[ωB97M-V//ωB97X-D3(BJ)] gaseous AlCl(NCO)⁻, anion of: chloro(isocyanato)aluminium: 2S+1 (ground state) = 1
[LAK + Landauer transport] interstitially dissolved sulfur at the asymmetric 70° boundary between (10 -6 -4 1) and (8 -6 -2 -9) facing planes in hcp ruthenium, site ranked 25 of 76 by stability with a machine-learned interatomic potential (1 = most stable), 0.99 solute atoms/nm² (remark: the same calculation in r2SCAN missed its lab check on pure metals' clean boundaries): additional specific resistance due to the solute = 0.096 fΩ m², Sharvin-corrected specific resistance = 0.861 fΩ m², mean reflection coefficient for electrons arriving from the (10 -6 -4 1) grain = 54.9 %, mean reflection coefficient for electrons arriving from the (8 -6 -2 -9) grain = 60.3 %, conductance per area from the Landauer formula = 0.6694 ×10¹⁵ S/m²
[RPBE//rev-vdW-DF2] NH3* dissociation to NH2* + H* on F/Mo(110) with 7.1 F atoms/nm², surface cell area 1.12 nm² (remark: the barrier may be too high, as the path starts above the reactants' lowest state; the layer rearranges into a higher form than its reference, and a lower one may exist; any barrier to entering the layer is left out): E_TS relative to the gas-phase reactant = 0.67 eV
[LAK + Boltzmann transport with a constant mean free path] Zr2Zn [I4/mmm], r2SCAN structure (remark: not checked against measurements; the lattice has imaginary phonons at 295 K in one or more functionals): transverse orbital magnetoresistance Δρ/ρ at Bλ = 100 T nm (averaged over three axes) = 0.84 %, transverse orbital magnetoresistance Δρ/ρ at Bλ = 1000 T nm (averaged over three axes) = 34 %, longitudinal orbital MR ratio [ρ(B) − ρ(0)]/ρ(0) at Bℓ = 100 T nm, three-axis mean = 0.41 %, longitudinal orbital MR ratio [ρ(B) − ρ(0)]/ρ(0) at Bℓ = 1000 T nm, three-axis mean = 18 %
[r2SCAN+rVV10] P21/c Hf0.5Zr0.5O2 with 3.12% of the cations replaced by Ba, charge-balanced by O vacancies at 1.56% site concentration, Zr16Hf15BaO63 SQS supercell, one configuration, matched to the polar phase's (111) plane at +3% biaxial strain, own lowest-energy orientation: average Z*_Born(Ba) = 2.88 e, average Z*_Born(Hf) = 5.19 e, average Z*_Born(Zr) = 5.25 e, average Z*_Born(O) = -2.61 e
[DFT-HSE06] monoclinic hafnium oxide, Se_O, Wyckoff 4e, first shell of 3 Hf + 1 O, mean neighbour distance 2.19 Å, atoms exchanged with the pure elements (remark: not checked against measurements): formation energy with the Fermi level at midgap = 6.60 eV, preferred defect charge q with the electron chemical potential at mid-gap = 0.00 e, defect formation energy of the +4 charge state for E_F at the valence band edge = -1.08 eV, defect formation energy of the +2 charge state for E_F at the valence band edge = 2.08 eV, defect formation energy of the 0 charge state for E_F at the valence band edge = 6.60 eV, defect formation energy of the -2 charge state for E_F at the valence band edge = 17.92 eV
[r2SCAN + SOC + Boltzmann transport with a constant relaxation time] RuSiTi [Ima2], at the r2SCAN equilibrium geometry, lattice constants ordered c < a < b (remark: the same calculation in r2SCAN missed its lab check on Hall coefficients for a constant mean free path; a component's sign depends on the scattering that is assumed; so anisotropic that a polycrystal's value can lie far from the mean): low-field ordinary Hall constant at 295 K for a field applied along the a direction (positive if hole-like) = -4.07 ×10⁻¹⁰ m³/C, ordinary Hall coefficient for B ∥ b and ω_cτ ≪ 1 at 295 K (R_H < 0 for electrons) = 8.10 ×10⁻¹⁰ m³/C, low-field ordinary R_H (295 K, H ∥ c) = -4.98 ×10⁻¹⁰ m³/C, ordinary Hall effect (OHE) coefficient averaged over orientations at 295 K (weak field, negative for electrons) = -0.315 ×10⁻¹⁰ m³/C
[ωB97M-V//ωB97X-D3(BJ)] gas-phase ligand-exchange reaction BCl3 + AlH3 → BHCl2 + AlH2Cl: Eckart tunnelling factor κ at 100 °C for the highest TS = 1, Eckart tunnelling factor κ at 200 °C for the highest TS = 1, Eckart tunnelling factor κ at 300 °C for the highest TS = 1, Eckart tunnelling factor κ at 400 °C for the highest TS = 1
[DFT-r2SCAN] F_O defect in amorphous InGaZnO4 with a low mass density of 5.24 g cm⁻³, on a threefold O site with Ga (1.81, 1.85 Å) and Zn (2.01 Å) neighbors in the defect-free host, Fermi energy at the conduction band edge, with respect to ½F2 and ½O2 (remark: a learned potential made the glass; not checked against measurements; one site in one model; may include the glass's own relaxation): E^f (q = +1) = -0.47 eV
[HSE06 on r2SCAN geometries] amorphous GaZnO_x (Ga/Zn = 1/5), O atom (neighbours Ga at 1.84 Å (which has 3 O), Zn at 1.92 Å (4 O), Zn at 1.96 Å (4 O); 2.9 Å from the defect) at an O vacancy (charge +1; the missing O was bonded to 1 Ga and 2 Zn; nearest metals Ga at 1.8 Å, Zn at 1.9 Å, Zn at 2.6 Å, Zn at 2.8 Å and Zn at 2.9 Å) (remark: a learned potential made the glass; this form is never the stable one in HSE06): s-channel spin population in the atom's projector augmented-wave sphere = 0.006 electrons, p-orbital spin population in the atom's PAW sphere = 0.059 electrons
[DFT-r2SCAN] Ti-doped Al Σ5 (310)[001] symmetric tilt grain boundary (fcc), substitutional at an Al site 1.8 Å from the GB plane, one solute per 1.01 nm² (remark: this method missed its lab check; may depend on the cell's size): dopant or impurity segregation energy, bulk Al substitutional site as zero (negative if trapped) = 0.35 eV
[DFT-r2SCAN] Al on Nb's site in amorphous NbN, mean over sites (remark: not checked against measurements; a learned potential made the glass; sites were chosen for an easy hop of the host's atom): vacancy binding energy, E_b, with a neighbouring Nb vacancy (positive if attractive) = 0.13 eV, energy barrier for hopping into an adjacent Nb vacancy = 0.68 eV, ΔQ relative to Nb self-diffusion (ΔE_m − E_b, vacancy mechanism, E_b > 0 for attraction) = -1.05 eV
[r2SCAN+rVV10//rev-vdW-DF2] *CHCHC → *CCHC + *H over Rh(211) (remark: not checked against measurements; the slab's lower magnetic state isn't used): Δ_rE for separately adsorbed species = 0.32 eV
[DD-PBE0 on HSE06 geometries] Si (silicon), F_i-V_Si, charge 0, spin 1/2, about Cs symmetry, nucleus: Si with 4 Si at 2.35 to 2.36 Å, 5.82 Å from the atom with the most spin: net unpaired spin inside the atomic Voronoi polyhedron = 0.019 electrons
[r2SCAN-D4//ωB97X-D3(BJ)] the gas-phase ion-pair formation e⁻ + ZnS → Zn⁺ + S⁻ + e⁻ (remark: not checked against measurements): thermochemical threshold at 0 K = 8.83 eV
[HSE06 ΔSCF on r2SCAN+rVV10 geometries] silanol-terminated SiO2 (α-cristobalite, (101) face) with 4.9 single ≡Si–OH sites per nm², Si atom (in C2H7OSi; bonded to O and 2 C, and to O of the surface) of the adsorbed product of the step O-SiMe2(NMe2)* + H2O → O-SiMe2(OH)* + HNMe2 (earlier: SiMe2(NMe2)2 binds at O-H and loses NMe2 as HNMe2), areal coverage of 0.61 per square nanometer (remark: its lab check passed, but had no case like this; the product may have lower forms): Si 2p3/2 binding energy (referenced to the vacuum level of the adsorbate-free surface, calibrated to one measured line) = 107.28 eV, binding energy offset of the silicon 2p3/2 photoemission peak from the substrate's own peak = -1.41 eV
[DFT-r2SCAN] a-InGaZnO (In:Ga:Zn = 2:3:1), O atom (neighbours Ga at 1.95 Å (which has 4 O), In at 2.22 Å (5 O), In at 2.25 Å (6 O), In at 2.47 Å (5 O); 3.87 Å from the defect) at interstitial H (charge -1; as H on metal; nearest metals Ga at 1.5 Å, Ga at 1.9 Å, Ga at 3.1 Å, Ga at 3.6 Å and In at 3.8 Å) (remark: not checked against measurements; a learned potential made the glass; usually not the lowest form at this charge; includes a lasting rearrangement of the glass; without the cell's charged background, about 0.2 eV higher per unit of positive charge; with the core hole its sign may differ): initial-state O 1s core-level binding energy shift relative to the O average in the defect-free film = 0.02 eV, initial-state O 1s core-level binding energy shift relative to the same atom in the defect-free structure = 0.46 eV
[TASK on r2SCAN geometries] InGaZnO4 (R3m) with Al on 6.25% of the In sites (7.7×10²⁰ cm⁻³), crystal with Ga and Zn in separate layers, periodic array of neutral dopants, at the undoped r2SCAN lattice, no spin-orbit coupling (remark: not checked against measurements): CB group velocity divided by that of the pristine host, corrected for supercell folding and taken at the level one electron per impurity atom would reach = 0.99, retained spectral weight (unfolded conduction band, at the level for 1 electron/dopant) = 99 %, Al-projected weight of the conduction band at the E_F expected for one electron per dopant = 0.3 %, contribution of the replaced host atom to the conduction band before doping, at the Fermi level for one electron per dopant = 1.7 %
[harmonic transition-state theory on optB88-vdW//rev-vdW-DF2] the reaction cyclo[C(CH2CH3)(SiI)CHCHCHCH]* → cyclo[C(CH2CH3)(Si)CHCHCHCH]* + I* on Si-terminated IrSi(011) (axes b < a < c) (remark: the same calculation in rev-vdW-DF2 missed its lab check on barriers; the saddle has no imaginary mode on a rigid slab): log10 of the rate constant of the forward reaction in s⁻¹ at 200 °C = 10.8, log10 of the rate constant of the forward reaction in s⁻¹ at 300 °C = 11.1, log10 of the rate constant of the forward reaction in s⁻¹ at 400 °C = 11.3, log10 of the backward rate constant in site⁻¹ s⁻¹ at 300 °C and unit coverages = 11.3
[ωB97M-V//PBE0-D3(BJ)] gas-phase reaction MgCpMe → MgCp + Me (remark: not checked against measurements): bond-breaking enthalpy at 298 K = 283.8 kJ/mol, reaction free energy at 298 K and 1 bar = 241 kJ/mol, reaction free energy at 500 K and 1 bar = 210 kJ/mol, reaction free energy at 700 K and 1 bar = 179 kJ/mol
[DFT-PBEsol] AuGaLi2 [F-43m] (remark: not checked against measurements): ρ₀λ product (constant mean free path approximation) = 8.86 ×10⁻¹⁶ Ω m²
[HSE06 on r2SCAN+rVV10 geometries] non-polar orthorhombic (Pbcn) HfO2 with V on 3.12% of the cation sites and N on 1.56% of the anion sites, stress-free, one quasi-random Hf31VO63N cell (remark: not checked against measurements): shift of the highest occupied level from its position in the polar Pca2_1 phase, using anion alignment = -0.19 eV, CBO with respect to the polar Pca21 phase, aligned at the anions = 0.09 eV
[DFT-HSE06] HfZrO4 [Pc], Co on Hf's site, an ordered alloy, in its lowest form at each charge (remark: not checked against measurements): (2-/3-) thermodynamic transition level above the valence band edge = 5.49 eV, pressure coefficient of the (-2/-3) charge transition level with respect to the valence band edge = 23 meV/GPa, pressure coefficient of the energy separation from the (-2/-3) level up to the CBM = -12 meV/GPa
[rev-vdW-DF2] SiCl adsorbed on Ru/Si-terminated CsCl-type RuSi(110), surface cell area 0.97 nm²: work function at a coverage of 1.0 per nm² = 5.07 eV, adsorbate Bader charge, averaged over the adlayer, at 1.0 adsorbates/nm² = 0.44 e, work function at a coverage of 3.1 per nm² = 4.98 eV, adsorbate Bader charge, averaged over the adlayer, at 3.1 adsorbates/nm² = 0.44 e, work function at a coverage of 4.1 per nm² = 5.36 eV, adsorbate Bader charge, averaged over the adlayer, at 4.1 adsorbates/nm² = 0.20 e
[unimolecular rate theory on PBE0-D3(BJ)] gaseous Rh(CH2CHCHCH2)Cp, 10 Pa in 100 Pa of N2 (remark: the same calculation in ωB97M-V missed its lab check on main-group rates; the fastest channel needs a change of spin, so may be far slower): log k upper limit (base 10, k in s⁻¹) for total one-step unimolecular decomposition at 100 °C = -25.1, log k upper limit (base 10, k in s⁻¹) for total one-step unimolecular decomposition at 200 °C = -15.5, log k upper limit (base 10, k in s⁻¹) for total one-step unimolecular decomposition at 300 °C = -9.2, log k upper limit (base 10, k in s⁻¹) for total one-step unimolecular decomposition at 400 °C = -4.9, conservative (lower-bound) decomposition temperature, total one-step unimolecular rate of 0.01 s⁻¹ = 490 °C
[ωB97M-V//ωB97X-D3(BJ)] gaseous BBr3, name: boron tribromide: cation energy change on optimisation from the neutral molecule's geometry = -0.23 eV, E(anion//anion) − E(anion//neutral) = -0.50 eV
[DFT-PBEsol] θ-copper dialuminide, Ti_Cu (remark: not checked against measurements): relaxation volume = 10.5 Å^3, dE_f/dε for biaxial strain in the (001) plane, tension positive = -93 meV/%, dE_f/dε (uniaxial stress ∥ [100], tensile ε > 0) = -31 meV/%
[PBE0-D3(BJ)//ωB97X-D3(BJ)] gaseous Ni(OH)(Me-amd)⁺, quartet, cation of: (N,N'-dimethylacetamidinato)(hydroxo)nickel (remark: the doublet is spin-contaminated, so the true gap may differ much; a ground state's spin is unsure): E_el(doublet) − E_el(quartet) = 0.09 eV
[transition-state theory on r2SCAN+rVV10] amorphous hydrogenated silicon nitride (SiN:H) with 20 atomic percent hydrogen (simulation cell Si44N62H26), reaction Si-N + NH3 → Si-NH2 + H-N of one molecule with one Si-N bond, one typical bond, r = 1.72 Å, θ(Si–N–Si) = 123°/147° to it, nearest neighbors of attacked Si: 4 N, of leaving N: 3 Si (remark: not checked against measurements; the glass is a bond-switching model; other bonds change too; the attacked bond doesn't fully break; no tunnelling or back reaction): lg A at 900 °C (prefactor A in s⁻¹, incl. ZPVE contribution) = 12.3
[PBEsol ΔSCF on r2SCAN+rVV10 geometries] clean C54-TiSi2(001) slab, surface Ti atom (bonded to 8 Si, and to Cl and Al of the adsorbate; 0.1 Å above the adsorbate-free surface's top heavy atom) beside intact adsorbed AlCl3, areal coverage of 0.64 per square nanometer (remark: its lab check passed, but had no case like this; the thin slab distorts; the surface is metastable, as it has a lower form; at best metastable, as a reacted form is lower; a bond of the surface opens): binding energy offset of the titanium 2p3/2 photoemission peak from the substrate's own peak = 0.77 eV
[ωB97X-D3(BJ)] gaseous RuO⁺, doublet, cation of: ruthenium monoxide (remark: a ground state's spin is unsure): ZPVE = 0.069 eV, harmonic wave number ν̃_harm = 1111 cm^-1
[r2SCAN+rVV10] amorphous Al2O3 with 7.2 OH/nm², reaction O-H* + MoO2Cl2 → O-MoO2Cl* + HCl at a full inhibitor layer of chlorotrimethylsilane (bound by SiMe3Cl + H* → SiC3H9* + HCl; 2.7 per nm²), less one molecule per cell,, 1.11 nm² supercell (remark: one patch of a glass that a learned potential made; the slab has a lower form): Bader charge of the reacting O atom at the transition state = -1.33 e, Bader charge of the reacting H atom at the transition state = 0.49 e, Bader charge of the reacting Mo atom at the transition state = 2.56 e, Bader charge of the reacting Cl atom at the transition state = -0.53 e